{"compound": "clean Cu(111) surface", "system": "pentakis(dimethylamido)tantalum adsorbed on a full inhibitor layer of aniline (bound by aniline → C6H6N* + ½ H2; 5.4 per nm²), simulation cell cross-section 1.48 nm²", "method": "r2SCAN+rVV10", "remark": "not checked against measurements", "ΔE_ads for the molecularly adsorbed state (negative = stable) [eV]": -0.63}
{"compound": "clean W(110) surface", "system": "tricarbonyl(cycloheptatriene)molybdenum adsorbed on a full inhibitor layer of butanethiol (bound by BuSH → C4H9S* + ½ H2; 6.1 per nm²), less one molecule per cell,, simulation cell cross-section 1.48 nm²", "method": "optB88-vdW//r2SCAN+rVV10", "remark": "not checked against measurements; it binds more strongly between the inhibitors; the reference layer relaxed to a lower form", "ΔE_ads for the molecularly adsorbed state (negative = stable) [eV]": -0.92}
{"compound": "amorphous SiO2 with 4.1×10¹⁴ OH/cm²", "system": "(cyclopentadienyl)tris(dimethylamido)hafnium adsorbed on a full inhibitor layer of (dimethylamino)dimethyl(octyl)silane (bound by SiMe2(nOct)(NMe2) + H* → SiC10H23* + C2H7N; 2.8 per nm²), less one molecule per cell,, simulation cell cross-section 1.45 nm²", "method": "r2SCAN+rVV10", "remark": "not checked against measurements; a better pose may have been missed; one patch of a glass that a learned potential made; the reference layer relaxed to a lower form; the slab has a lower form", "ΔE_ads for the molecularly adsorbed state (negative = stable) [eV]": -0.84}
{"compound": "amorphous HfO2 with 6.7×10¹⁴ OH/cm²", "system": "Si3H8 adsorbed, simulation cell cross-section 1.19 nm²", "method": "HSE06-D3(BJ)//r2SCAN+rVV10", "remark": "not checked against measurements; one patch of a glass that a learned potential made", "ΔE_ads for the molecularly adsorbed state (negative = stable) [eV]": -1.04}
{"compound": "clean Ru(0001) surface", "system": "bis(cyclopentadienyl)dimethylhafnium adsorbed on a full inhibitor layer of aniline (bound by aniline → C6H6N* + ½ H2; 1.9 per nm²), simulation cell cross-section 1.57 nm²", "method": "optB88-vdW//r2SCAN+rVV10", "remark": "not checked against measurements", "ΔE_ads for the molecularly adsorbed state (negative = stable) [eV]": -0.93}
{"compound": "disordered RuO2 layer on Ru(0001), with 3.8 OH per nm² (a model of ruthenium's native oxide)", "system": "MoCl5 adsorbed on a full inhibitor layer of aniline (bound by aniline + OH* → C6H6N* + H2O; 3.8 per nm²), less one molecule per cell,, 1.57 nm² cell", "method": "rev-vdW-DF2//r2SCAN+rVV10", "remark": "not checked against measurements; its electronic state is in doubt; one patch of a glass that a learned potential made", "ΔE_ads for the molecularly adsorbed state (negative = stable) [eV]": -1.11}
{"compound": "distorted cubic TaN(100), bare", "system": "butanal adsorbed, simulation cell cross-section 1.54 nm²", "method": "r2SCAN+rVV10", "remark": "not checked against measurements; a bond of the adsorbed molecule is much longer than in the gas; its electronic state is in doubt; the ideal slab's distortion is peculiar to this cell", "ΔE_ads for the molecularly adsorbed state (negative = stable) [eV]": -2.88}
{"compound": "bare tetragonal W2N(001) in the β-Mo2N structure", "system": "bis(ethylcyclopentadienyl)ruthenium adsorbed, simulation cell cross-section 1.46 nm²", "method": "RPBE//r2SCAN+rVV10", "remark": "not checked against measurements; crowded by its periodic images; its electronic state is in doubt; the adsorbed molecule has a nearly broken bond; the slab has a lower form", "ΔE_ads for the molecularly adsorbed state (negative = stable) [eV]": -0.31}
{"compound": "clean TiN(100)", "system": "H2O adsorbed on a full inhibitor layer of butylphosphonic acid (bound by BuPO3H2 → PC4H10O3* + ½ H2; 5.6 per nm²), simulation cell cross-section 1.78 nm²", "method": "RPBE//r2SCAN+rVV10", "remark": "r2SCAN+rVV10 missed its lab check on layers' densities and losses; its electronic state is in doubt", "ΔE_ads for the molecularly adsorbed state (negative = stable) [eV]": 0.06}
{"compound": "amorphous MoO3 with 4.1 OH per nm² (a model of molybdenum's native oxide)", "system": "bis(ethylcyclopentadienyl)ruthenium adsorbed on a full inhibitor layer of butanethiol (bound by BuSH + OH* → C4H9S* + H2O; 4.1 per nm²), less one molecule per cell,, 1.46 nm² cell", "method": "r2SCAN+rVV10", "remark": "not checked against measurements; one patch of a glass that a learned potential made", "ΔE_ads for the molecularly adsorbed state (negative = stable) [eV]": -0.99}
{"compound": "a-Si3N4 (F: 4.3 nm⁻², NH: 4.3 nm⁻²)", "system": "(1-ethyl-1,4-cyclohexadiene)(ethylbenzene)ruthenium adsorbed, simulation cell cross-section 1.16 nm²", "method": "HSE06-D3(BJ)//r2SCAN+rVV10", "remark": "not checked against measurements; crowded by its periodic images; one patch of a glass that a learned potential made; the slab has a lower form", "ΔE_ads for the molecularly adsorbed state (negative = stable) [eV]": -1.11}
{"compound": "clean NiAl(110)", "system": "tetrakis(tert-butoxo)hafnium adsorbed, simulation cell cross-section 0.92 nm²", "method": "rev-vdW-DF2//r2SCAN+rVV10", "remark": "not checked against measurements; crowded by its periodic images", "ΔE_ads for the molecularly adsorbed state (negative = stable) [eV]": -1.59}
{"compound": "clean Mo(110) surface", "system": "MoOF4 adsorbed on a full inhibitor layer of acetic acid (bound by AcOH → C2H3O* + O* + ½ H2; 3.9 per nm²), simulation cell cross-section 1.54 nm²", "method": "r2SCAN+rVV10", "remark": "not checked against measurements", "ΔE_ads for the molecularly adsorbed state (negative = stable) [eV]": -1.98}